Simulation summary

double perovskite O6Sr2TaY (partner: Al(001), face: (1 1 -1)) was studied in r2SCAN, where its adhesion work on the Al(001) surface (r2SCAN meta-GGA) equals 0.97 J m-2.

EuTi2Sb2O in P4/mmm was studied in r2SCAN, where its adhesion work on the Al(001) surface (r2SCAN meta-GGA) equals 0.64 J m-2, its interface energy γ_int with the (001) face of aluminum from r²SCAN equals 0.92 J m-2 and its wetting ratio with the aluminum (001) surface calculated using the r²SCAN meta-GGA equals 0.30.

Cu2In5Sc4 in #10 was studied in r2SCAN, where its adhesion work on the Al(001) surface (r2SCAN meta-GGA) equals 1.32 J m-2 and its wetting ratio with the aluminum (001) surface calculated using the r²SCAN meta-GGA equals 0.617.

Within r2SCAN, CCr2Si2Tb in #123 is found to have an adhesion work on the Al(001) surface (r2SCAN meta-GGA) of 1.90 J m-2 and a wetting ratio with the aluminum (001) surface calculated using the r²SCAN meta-GGA of 0.884.